Calculated properties

PBEsol+D3(BJ) gives Zn3HgSeTe3 [P3m1, trigonal] a formation enthalpy of -0.28 eV/atom.
HSE predicts that Sn3CaSe4 [Cmmm, orthorhombic] has a formation enthalpy of -0.83 eV/atom.
SCAN gives YHfAs [P4/nmm] a formation enthalpy of -1.04 eV/atom.
rev-vdW-DF2 predicts that As2S2Se [R3m, rhombohedral] has a formation enthalpy of -0.18 eV/atom.